First-principles data

crystal; case; theory; remark; result
bare (0001) face of ruthenium; "reaction Hf(NEtMe)4 → C12H31HfN4* + H* (by C-H scission; Hf(NEtMe)4 = tetrakis(ethylmethylamido)hafnium) at a full inhibitor layer of ethanol (bound by EtOH → C2H5O* + ½ H2; 5.7 per nm²), 1.57 nm² supercell"; r2SCAN+rVV10; "an unconfirmed saddle; the inhibitors move aside, over an unknown barrier"; "reacting C–H bond distance at the saddle point 1.87 angstrom; reacting H–Ru bond distance at the saddle point 1.71 angstrom; reacting C–Ru bond distance at the saddle point 3.34 angstrom"
bare (110) face of tungsten; "reaction Hf(NMe2)4 → C8H23HfN4* + H* (by C-H scission; Hf(NMe2)4 = tetrakis(dimethylamido)hafnium) at a full inhibitor layer of trimethoxy(phenyl)silane (bound by SiPh(OMe)3 → SiC9H13O3* + ½ H2; 1.3 per nm²), less one molecule per cell,, 1.48 nm² supercell"; r2SCAN+rVV10; -; "reacting C–H bond distance at the saddle point 1.47 angstrom; reacting H–W bond distance at the saddle point 2.96 angstrom; reacting C–W bond distance at the saddle point 2.91 angstrom"